DFT results

crystal & case & theory & remark & reaction energy of the ligand's uptake [eV] \\
\hline
ZrF$_4$ (β polymorph), (-111) surface & reaction Zr* + F* + SiI4(g) → ZrI* + SiFI3(g) at a top Zr atom (originally bonded to 6 F), periodic surface cell, 1.80 nm² in area & ωB97M-V//r2SCAN+rVV10 & not checked against measurements & -0.11 \\
F-terminated m-HfO$_2$(-111) (18.3 F nm⁻²) & reaction Hf(acac)* + F* + Hacac(g) → Hf(acac)2* + HF(g) at a top Hf atom (originally bonded to already come out onto the surface, 6.3 Å from its site, and has 6 F), on a reconstructed surface, cell area 1.31 nm² & RPBE//r2SCAN+rVV10 & not checked against measurements; the surface has many rebuilt forms, and lower ones may exist; the surface is metastable, as it has a lower form & 0.27 \\